DFT results

the splitting of surface-bound SiH4 into adsorbed SiH3 and one hydrogen adatom on the silicon-terminated (110) face of Mo3Si precovered with 7.4 bromine atoms per square nanometer (simulation cell of 1.35 nm² in the surface plane) was studied in harmonic transition-state theory on r²SCAN+rVV10//rev-vdW-DF2 (remark: the same calculation in rev-vdW-DF2 missed its lab check on clean surfaces' barriers; the layer rearranges into a higher form than its reference, and a lower one may exist; an adsorbed state may be short-lived), where its log10 of the reverse rate constant in s⁻¹ at 300 °C, per site at unit coverages equals 10.0.
An O atom (bonded to 1 In and 2 Ga; 2.73 Å from the defect) at an O vacancy (charge +2; the missing O was bonded to 3 Ga; nearest metals Ga at 2.2 Å, Ga at 2.6 Å, Ga at 2.6 Å, Ga at 3.1 Å and Ga at 3.2 Å) in indium gallium oxide (amorphous, 1 In per 2 Ga) was studied in r2SCAN meta-GGA (remark: not checked against measurements; a learned potential made the glass; includes a lasting rearrangement of the glass; without the cell's charged background, about 0.2 eV higher per unit of positive charge; with the core hole its sign may differ), where its initial-state contribution to the O 1s binding energy shift from the average over O atoms in the defect-free film equals -0.14 eV and its initial-state contribution to the O 1s binding energy shift, referenced to the same atom with no defect present equals -0.51 eV.
The H-Ta pair (H_{i}–Ta_{Mo}) in 2H-molybdenum(IV) sulfide in P63/mmc (2H phase, at the experimental lattice parameters, q = 0) was studied in r2SCAN meta-GGA (remark: such values missed their lab check, which had only other elements), where its initial-state contribution to the S 2p XPS binding-energy shift from the pristine crystal, averaged over 4 atoms 2.3 Å from the defect centre equals -0.17 eV, its initial-state contribution to the Mo 3d XPS binding-energy shift from the pristine crystal, averaged over 2 atoms 2.4 Å from the defect centre equals 0.31 eV, its initial-state S 2p core-level binding energy shift relative to the pristine crystal, averaged over 2 atoms at 3.2 Å from the defect center (lower value of 2 inequivalent site types at that distance) equals -0.28 eV, its average initial-state S 2p core-level shift (CLS, binding-energy scale) from pristine bulk for 2 atoms in the shell 3.2 Å from the defect center, higher in value of the shell's 2 environments equals 0.15 eV, its initial-state contribution to the Mo 3d XPS binding-energy shift from the pristine crystal, averaged over 2 atoms 3.3 Å from the defect centre equals -0.08 eV and its initial-state contribution to the Mo 3d XPS binding-energy shift from the pristine crystal, averaged over 2 atoms 4.0 Å from the defect centre equals -0.14 eV.
polar orthorhombic (Pca21) ZrO2 with La on 12.5% of the cation sites and W on 6.25% of the cation sites (stress-free, one quasi-random Zr26La4W2O64 cell) was studied in DFT-LDA (remark: not checked against measurements), where its bulk modulus (Voigt–Reuss–Hill average) equals 193 GPa and its G_VRH equals 78 GPa.